[DFT-r2SCAN] Na1 P1 Se2 [C2/m], neutral Va(Se) (5-fold site), 32-site supercell, all Δμ = 0 relative to the elemental phases: defect formation energy = 1.9 eV
[r²SCAN+rVV10] Cu3 Pd1 [P4/mmm], neutral Va(Pd), Pd-rich chemical potentials, 32 atoms per supercell, biaxial ε_∥ = -2% in (001) (remark: doubtful: it includes the strain energy of another functional's geometry): defect formation energy = 1.8 eV
[PET-OMat-S (machine-learned potential)] Al2 Co1 Rh1 [P4/mmm], neutral Va(Co), 32-site supercell, all Δμ = 0 relative to the elemental phases: defect formation energy = 1.2 eV
[PET-OMAD-S+D3(BJ) (machine-learned potential)] gallium antimonide (GaSb) [P3m1], neutral H(i), in the antimony-rich limit, using a cell of 36 atoms: defect formation energy = 1.1 eV
[DFT-PBE] C1 Hg1 Se1 Si1, neutral Se(Si) in a sheet, biaxial strain ε_∥ = +1.5%, cell size 36 atoms, pure-element references: defect formation energy = -1.1 eV
[SevenNet-l3i5 (machine-learned potential)] InSnPBr [R3m], neutral P vacancy, 28-atom cell, from the pure elements: defect formation energy = 0.4 eV
[DFT-PBE] NaH [I4/mmm], neutral O interstitial, under +1% of biaxial strain in the (001) plane, 32-atom cell, H-rich: defect formation energy = -3.4 eV
[SevenNet-l3i5+D3(BJ) (machine-learned potential)] zirconium silicate (ZrSiO4) [Imm2], neutral Va(Si), 36-site supercell, all Δμ = 0 relative to the elemental phases: defect formation energy = 13.1 eV
[DFT-PBEsol] Ga7 Te10 [R32], neutral Va(Ga) (site 3 of 3), in the tellurium-rich limit, using a cell of 34 atoms: defect formation energy = 0.9 eV
[DFT (LDA)] silver (Ag), neutral C(i), 27-site supercell, all Δμ = 0 relative to the elemental phases (remark: doubtful: it includes the strain energy of another functional's geometry): defect formation energy = 3.7 eV
[PET-OMat-S (machine-learned potential)] Al6 Ti1 W1 [C2/m], neutral Va(Al) (next to 8 Al, 3 Ti and 1 W), 24-site supercell, all Δμ = 0 relative to the elemental phases: defect formation energy = 1.9 eV
[MACE-MPA-0 (machine-learned potential)] Ge3 Si1 [P-1], neutral Va(Si) (next to 4 Ge), in the germanium-rich limit, using a cell of 32 atoms: defect formation energy = 1.8 eV